{"compound": "indium impurity at the (11-24)[1-100] symmetric tilt boundary in hexagonal close-packed ruthenium", "system": "substituted for Ru where the boundary is most open, one solute atom per 0.65 nm² of grain boundary", "method": "r²SCAN", "remark": "this method missed its lab check", "segregation energy from a substitutional site in bulk Ru (negative if bound) [eV]": -1.31}